At the DFT (PBEsol) level, zinc-blende GaP (F-43m) shows an electron band mass of 0.30 mₑ. In experiments on GaP (F-43m), the electron mass is 0.35 m_e (zincblende).

At the r2SCAN meta-GGA level, ScAl3N4 (P-43m, no. 215) (fixed GaAl3N4 cell) shows an electron band mass of 0.68 mₑ.

According to r2SCAN meta-GGA, HfZrO4 (R-3m, no. 166) (pressurized to 6 GPa) has an electron band mass of 0.92 mₑ.

At the r2SCAN meta-GGA level, CsKHCl (P4mm, no. 99) (ε = +2.4% along [001], all other strain components zero) shows an electron band mass of 0.94 mₑ.

At the DFT (PBE) level, SnSi5C6 (P3m1, no. 156) shows an electron band mass of 0.42 mₑ.

At the DFT (PBEsol) level, Ga5AlP6 (C222, no. 21) ((001) biaxial strain, ε_∥ = +2.4%, ε_⊥ = 0) (remark: doubtful) shows an electron band mass of 0.32 mₑ.

At the DFT-LDA level, ScGa2AlO6 (R3, no. 146) (biaxial ε_∥ = -0.75%, (0001) plane) shows an electron band mass of 0.40 mₑ.

At the r2SCAN meta-GGA level, Ga2BN3 (R3, no. 146) shows an electron band mass of 0.32 mₑ.

At the r2SCAN meta-GGA level, MgLaLuO4 (I4mm, no. 107) shows an electron band mass of 0.55 mₑ.

According to DFT-LDA, ZrTiO4 (P4/mmm, no. 123) (remark: doubtful) has an electron band mass of 0.94 mₑ.

At the DFT (PBEsol) level, PbFCl (P63/mmc, no. 194) (under uniaxial strain of +0.5% in the [0001] direction) (remark: doubtful) shows an electron band mass of 0.58 mₑ.

According to r2SCAN meta-GGA, SrAl2ZrO6 (P4/mmm, no. 123) (pressurized to 6 GPa) has an electron band mass of 0.63 mₑ.

According to optB88-vdW, Ti2Pt2GeSi (R3m, no. 160) ((11-20) biaxial strain, ε_∥ = +2%, ε_⊥ = 0) (remark: doubtful) has an electron band mass of 0.55 mₑ.

According to DFT (PBEsol), Na4PbO3 (Cc) has an electron band mass of 1.53 mₑ.

According to DFT (PBEsol), SiGe (R-3m, no. 166) (biaxial ε_∥ = +1.5%, (0001) plane) (remark: doubtful: the gap is so narrow that the bands may be inverted) has an electron band mass of 0.04 mₑ.

According to GFN1-xTB (tight binding), 15R-SiC (R3m) (-1.2% biaxial strain in the (0001) plane) has an electron band mass of 0.55 mₑ. Experiment gives unstrained SiC (15R, R3m) an electron mass of 1 m_e.